[rVV10] VPt₂SSe₅ in P3m1, FM spin arrangement: density of states within about 0.4 eV of the Fermi level = 0.427 states/eV per atom, spin polarisation near the Fermi level = 63.51 %, largest spin moment on one atom = 1.466 μB
[DFT (PBEsol)] Ru₆Rh₆CuNi₃ in Fmm2: density of states within about 0.4 eV of the Fermi level = 1.309 states/eV per atom
[hybrid DFT (HSE06)] RbFeF₆ in R-3m, parallel magnetic moments: computed band gap = 3.48 eV
[vdW-DF-C09] Mg₅PdIn in P4/mmm: formation energy = -0.26 eV per atom
[DFT (LDA)] Pb₄SiGe₃ in R3m: formation energy = 0.35 eV per atom
[r2SCAN+rVV10] SrPbZn₂O₂S₂ in P3m1, uniaxially strained by +2.4% along [11-20], zero transverse strain: median energy of the optical transitions = 6.145 eV, energy relative to the unstrained cell = 3.942 meV/atom, uniaxial stress, positive in tension = 2.782 GPa
[MGGAC] Lu2MnIr4As3 in P-4m2 (remark: not the ground state): density of states within about 0.2 eV of the Fermi level = 0.423 states/eV per atom, spin polarisation near the Fermi level = -27.88 %, largest spin moment on one atom = 3.519 μB
[LDA (VWN)] 1T-VSeS in P3m1: density of states within about 0.2 eV of the Fermi level = 0.836 states/eV per atom, mean Fermi velocity = 2.711 10⁵ m/s